When RbWCl6 (R-3m) is calculated with DFT (r2SCAN) (remark: doubtful: the cells may be in different spin or electronic states, so their differences needn't come from the stated change), the average DOS within approximately ±0.4 eV of the Fermi level is 0.891 states/eV per atom. When MoIr8(100) surface (I4/mmm) (16.3-Å-thick slab) is calculated with DFT (r2SCAN), the average DOS within approximately ±0.2 eV of the Fermi level is 0.884 states/eV per atom. We ran MS-B86bl on a tin-on-aluminum substitution in Hf2WAl3 (R-3m) (1 out of 12) (remark: doubtful: it includes the strain energy of another functional's geometry) and found that its substitution energy E_sub is 0.65 eV. We ran r2SCAN+rVV10 on an aluminum-on-germanium substitution (site 1 of 3) in La2Ni3MnGe4 (P-4m2) (1 out of 16) and found that its substitution energy E_sub is 0.08 eV.